Calculated properties

Calculations on an As_Ge center in Sc5Ge2Te2 (Cmce) (sublattice concentration 1/8) with r²SCAN+SOC (remark: doubtful: it includes the strain energy of another functional's geometry) yield an energy of substitution of -0.73 eV.
Calculations on a S_Te center (site 2 of 2) in Nb2Te (C2/m) (sublattice concentration 1/12) with r²SCAN+SOC (remark: doubtful: it includes the strain energy of another functional's geometry) yield an energy of substitution of -1.20 eV.